Task: estimate the BEEF-vdW result for a neutral Sn-on-Au antisite in NiAuSn4 in P4/mmm (24-atom cell).
Answer: density of states within about 0.4 eV of the Fermi level 0.480 states/eV per atom

Q: What does DFT (PBEsol) give for the NpCl3(0001) surface in P6_3/m (4.2-Å-thick slab)?
A: The ionization energy is 4.6 eV.

Q: What does HSEsol give for the IrSn4(100) surface in P4/nbm (6.3-Å-thick slab) (remark: doubtful: it includes the strain energy of another functional's geometry)?
A: The surface energy is 0.8 J/m2.

Q: What does PET-OMAD-S (machine-learned potential) give for Sr6Zn5Al in Cmmm?
A: The volume is 28 Å³/atom.

Task: estimate the DFT-LDA result for Ir substituting for Pd (IrPd) in Cu3Au-type Pd3Sn (1 out of 24) (remark: doubtful: it includes the strain energy of another functional's geometry).
Answer: substitution energy 1.1 eV

Task: estimate the r2SCAN-L result for SrNi2Zn3 in P6/mmm.
Answer: density of states within about 0.4 eV of the Fermi level 0.505 states/eV per atom

Q: What does hybrid DFT (HSE06) give for a neutral missing Cd atom (VCd) (site 1 of 3) in Cd3ZnS4 in R3m (simulation box of 32 atoms)?
A: The calculated widest gap near the Fermi level is 1.765 eV, the calculated gap between filled and empty levels is 0.000 eV and the largest spin moment on one atom is 0.448 μB.

Task: estimate the hybrid DFT (HSE06) result for a neutral O self-interstitial (O_{i}) in SrCu2B2O6 in I4/mcm (simulation box of 44 atoms) (remark: not the ground state; doubtful: the moment doesn't fit the electron count, so bands are partly filled on this k-mesh).
Answer: calculated widest gap near the Fermi level 1.484 eV, calculated gap between filled and empty levels 0.000 eV, net spin moment of the cell 7 μB and largest spin moment on one atom 0.775 μB

Task: estimate the LAK result for a neutral Zn-on-La antisite (ZnLa) in La2RuZn3 in R-3m (simulation box of 24 atoms).
Answer: density of states within about 0.4 eV of the Fermi level 0.600 states/eV per atom

Q: What does DFT (r2SCAN) give for the (100) surface of MnAuAg in I4mm (6.6 Å film)?
A: The density of states within about 0.2 eV of the Fermi level is 0.434 states/eV per atom, the spin polarisation near the Fermi level is -42.74 % and the largest spin moment on one atom is 4.325 μB.

Task: estimate the DFT (r2SCAN) result for a neutral Hf self-interstitial (Hf_{i}) in Hf2ZrGeO8 in I-42m (simulation box of 24 atoms).
Answer: largest shift of a host atom 0.651 Å

Task: estimate the HISS result for the (100) surface of YSc2N3 in P21/m (16.9 Å film).
Answer: ionization energy 3.5 eV